First-principles data

Within r²SCAN+rVV10, a free-standing (110) film of 8 cation layers cut from polar orthorhombic (Pca21) ZrO2 (polar axis c, bare) (remark: not checked against measurements) is found to have an average Bader charge per cation in cation layer 1 from each surface, both sides averaged of 2.59 e, an average Bader charge per cation in cation layer 2 from each surface, both sides averaged of 2.67 e, an average Bader charge per cation in cation layer 3 from each surface, both sides averaged of 2.68 e and an average Bader charge per cation in cation layer 4 from each surface, both sides averaged of 2.68 e. Within r²SCAN+rVV10, a free-standing (010) film of 6 cation layers cut from polar orthorhombic (Pca21) HfO2 (polar axis c, with 2 × (O replaced by NH) on each face per 26 Å² cell) (remark: not checked against measurements) is found to have an average Bader charge per cation in cation layer 1 from each surface, both sides averaged of 2.52 e, an average Bader charge per cation in cation layer 2 from each surface, both sides averaged of 2.63 e and an average Bader charge per cation in cation layer 3 from each surface, both sides averaged of 2.66 e. an unsupported 7-cation-layer Hf0.5Zr0.5O2 (100) slab cleaved from the monoclinic P21/c phase (interleaved Hf and Zr atomic planes, adsorbate-free) was studied in r²SCAN+rVV10 (remark: not checked against measurements), where its mean cation q_Bader (cation layer 1 from the higher-E_vac face) equals 2.57 e, its mean cation q_Bader (cation layer 2 from the higher-E_vac face) equals 2.65 e, its mean cation q_Bader (cation layer 3 from the higher-E_vac face) equals 2.66 e, its mean cation q_Bader (cation layer 4 from the higher-E_vac face) equals 2.66 e, its mean cation q_Bader (cation layer 5 from the higher-E_vac face) equals 2.66 e and its mean cation q_Bader (cation layer 6 from the higher-E_vac face) equals 2.64 e.